First-principles data

## 4H-SiC (P63mc), Ti on Si's site next to interstitial C, 4H polytype, charge -1, spin 1/2, on the quasi-cubic site of Si, about Cs symmetry, nucleus: Si with 4 C at 1.71 to 1.87 Å, 1.71 Å from the atom with the most spin
HSE06 hybrid DFT results
remark: the isotropic part lacks core polarization
isotropic HFCC of ²⁹Si: 25.0 MHz
²⁹Si anisotropic hyperfine parameter b (with A∥ = a + 2b): 0.66 MHz